At the DFT-LDA level, In5GaAs2P4 in #6 shows a mixing energy relative to In5GaP6 and In5GaAs6 in the Pm structure of 8.293 meV/atom.